At the r²SCAN+rVV10 level, AgMn2AlTe4 [P-4m2] shows a maximum atomic magnetic moment μ_max of 4.17 μ_B, a saturation magnetisation μ_0M_s of 0.00 T and an E(lowest non-FM order) − E(FM) of -383 meV per magnetic atom.

According to r²SCAN+U, Fe3O4 [Pm, No. 6] has a maximum atomic magnetic moment μ_max of 3.93 μ_B, a saturation magnetisation μ_0M_s of 0.69 T and an E(lowest non-FM order) − E(FM) of -174 meV per magnetic atom. Measurements on Fe3O4 (Fd-3m) find an ordered moment of 3.82 μB (single crystal, for Fe, 298 K, A (tetrahedral) site, 1.2% Ti, room temperature uncertain). Measurements on Fe3O4 (spinel, Fd-3m) find a saturation magnetisation of 0.6 T (293 K).

According to r2SCAN, BaLaO2 [P-6m2, No. 187] has a maximum atomic magnetic moment μ_max of 0.21 μ_B, a saturation magnetisation μ_0M_s of 0.00 T, an absolute spin polarisation at the Fermi level of 0.00 % and an E(lowest non-FM order) − E(FM) of -16 meV per magnetic atom.

According to r²SCAN+rVV10, YAgTa2Te6 [P-1] (remark: the magnetic order is undecided) has a maximum atomic magnetic moment μ_max of 0.24 μ_B, a saturation magnetisation μ_0M_s of 0.00 T, an absolute spin polarisation at the Fermi level of 0.00 % and an E(lowest non-FM order) − E(FM) of -3 meV per magnetic atom.

According to PBEsol, Mg3NiPd12B2 [R3m] has a maximum atomic magnetic moment μ_max of 0.71 μ_B, a saturation magnetisation μ_0M_s of 0.00 T, an absolute spin polarisation at the Fermi level of 0.00 % and an E(lowest non-FM order) − E(FM) of -11 meV per magnetic atom.

According to r²SCAN+rVV10, SnIr2O7 [Immm, No. 71] (remark: the magnetic order is undecided) has a maximum atomic magnetic moment μ_max of 0.80 μ_B, a saturation magnetisation μ_0M_s of 0.19 T, an absolute spin polarisation at the Fermi level of 84 % and an E(lowest non-FM order) − E(FM) of -1 meV per magnetic atom.

At the r²SCAN+U level, NiCr2ZrO6 [P-3m1, No. 164] (remark: the magnetic order is undecided) shows a maximum atomic magnetic moment μ_max of 2.43 μ_B, a saturation magnetisation μ_0M_s of 0.73 T and an E(lowest non-FM order) − E(FM) of 0.0 meV per magnetic atom.

At the r2SCAN level, InRuO3 [R3c, No. 161] shows a maximum atomic magnetic moment μ_max of 0.64 μ_B, a saturation magnetisation μ_0M_s of 0.20 T, an absolute spin polarisation at the Fermi level of 100 % and an E(lowest non-FM order) − E(FM) of 14 meV per magnetic atom.

At the r²SCAN+U level, FePdF4 [C2/m, No. 12] shows a maximum atomic magnetic moment μ_max of 4.04 μ_B, a saturation magnetisation μ_0M_s of 0.00 T and an E(lowest non-FM order) − E(FM) of -69.2 meV per magnetic atom.

At the r2SCAN level, Mn3GaAl5 [P4/nmm, No. 129] shows a maximum atomic magnetic moment μ_max of 3.26 μ_B, a saturation magnetisation μ_0M_s of 0.00 T, an absolute spin polarisation at the Fermi level of 0.00 % and an E(lowest non-FM order) − E(FM) of -37.4 meV per magnetic atom.

According to r2SCAN, CoPt2Zn [P4/mmm, No. 123] has a maximum atomic magnetic moment μ_max of 2.24 μ_B, a saturation magnetisation μ_0M_s of 0.53 T, an absolute spin polarisation at the Fermi level of 44 % and an E(lowest non-FM order) − E(FM) of 30 meV per magnetic atom.

At the r2SCAN level, YMo2Mn [P4/nmm, No. 129] shows a maximum atomic magnetic moment μ_max of 3.28 μ_B, a saturation magnetisation μ_0M_s of 0.26 T and an absolute spin polarisation at the Fermi level of 21 %.

According to r²SCAN+U, NiGe2O5 [P-1, No. 2] has a maximum atomic magnetic moment μ_max of 1.70 μ_B, a saturation magnetisation μ_0M_s of 0.00 T and an E(lowest non-FM order) − E(FM) of -2 meV per magnetic atom.

At the r²SCAN+rVV10 level, Nb2OS2 [I4/mmm, No. 139] shows a maximum atomic magnetic moment μ_max of 0.48 μ_B, a saturation magnetisation μ_0M_s of 0.00 T, an absolute spin polarisation at the Fermi level of 0.00 % and an E(lowest non-FM order) − E(FM) of -31 meV per magnetic atom.

According to r²SCAN+rVV10, La2V5Sb3 [Amm2, No. 38] (remark: the magnetic order is undecided) has a maximum atomic magnetic moment μ_max of 1.62 μ_B, a saturation magnetisation μ_0M_s of 0.02 T and an absolute spin polarisation at the Fermi level of 1 %.

According to r2SCAN, CuPd2F6 [P21/c] has a maximum atomic magnetic moment μ_max of 1.32 μ_B, a saturation magnetisation μ_0M_s of 0.00 T and an E(lowest non-FM order) − E(FM) of -67 meV per magnetic atom.

According to r²SCAN+U, CuMoO4 [Cmcm, No. 63] has a maximum atomic magnetic moment μ_max of 0.70 μ_B, a saturation magnetisation μ_0M_s of 0.00 T and an E(lowest non-FM order) − E(FM) of -4 meV per magnetic atom.

According to r²SCAN+U, MnFeIn2O6 [Pmmn, No. 59] has a maximum atomic magnetic moment μ_max of 3.83 μ_B, a saturation magnetisation μ_0M_s of 0.00 T and an E(lowest non-FM order) − E(FM) of -145 meV per magnetic atom.

According to r²SCAN+rVV10, Fe2Ga2Te5 [Pmn2_1, No. 31] has a maximum atomic magnetic moment μ_max of 3.19 μ_B, a saturation magnetisation μ_0M_s of 0.00 T and an E(lowest non-FM order) − E(FM) of -123 meV per magnetic atom.

At the r²SCAN+rVV10 level, In3NbS6 [R-3m, No. 166] (remark: the magnetic order is undecided) shows a maximum atomic magnetic moment μ_max of 0.71 μ_B, a saturation magnetisation μ_0M_s of 0.06 T, an absolute spin polarisation at the Fermi level of 54 % and an E(lowest non-FM order) − E(FM) of 0.0 meV per magnetic atom.

According to r2SCAN, LuVO3 perovskite has a maximum atomic magnetic moment μ_max of 1.50 μ_B, a saturation magnetisation μ_0M_s of 0.43 T and an E(lowest non-FM order) − E(FM) of 7 meV per magnetic atom. In the lab, it shows an ordered moment of 1.18 μB (distorted perovskite, for V, 4.2 K, neutron diffraction).

At the r²SCAN+rVV10 level, Cr2MnAs2 [P4/nmm, No. 129] (remark: the magnetic order is undecided) shows a maximum atomic magnetic moment μ_max of 3.88 μ_B, a saturation magnetisation μ_0M_s of 0.00 T, an absolute spin polarisation at the Fermi level of 0.00 % and an E(lowest non-FM order) − E(FM) of -136.4 meV per magnetic atom.

At the r²SCAN+U level, Ru2VO6 [Pc, No. 7] shows a maximum atomic magnetic moment μ_max of 0.82 μ_B and a saturation magnetisation μ_0M_s of 0.00 T.

At the r2SCAN level, ZrCo3Rh4 [P4/mmm, No. 123] shows a maximum atomic magnetic moment μ_max of 2.31 μ_B, a saturation magnetisation μ_0M_s of 0.88 T, an absolute spin polarisation at the Fermi level of 43 % and an E(lowest non-FM order) − E(FM) of 61 meV per magnetic atom.